Simulation summary

layered perovskite RbLaTa$_{2}$O$_{7}$; r²SCAN; n-type DOS effective mass 1.4 m_e; electron effective density of states (Nc) at 300 K 4.1e+19 cm⁻³; energy of the next conduction band above the lowest one 0.04 eV; valence-band hole effective mass 3.0 m_e; hole DOS effective mass 6.5 m_e; N$_{V}$ (300 K) 4.2e+20 cm⁻³
Ge2 Li4 Mg1 S7 (No. 9); r²SCAN; n-type DOS effective mass 3.7 m_e; electron effective density of states (Nc) at 300 K 1.8e+20 cm⁻³; energy of the next conduction band above the lowest one 0.00 eV; valence-band hole effective mass 1.7 m_e; hole DOS effective mass 2.4 m_e; N$_{V}$ (300 K) 9.2e+19 cm⁻³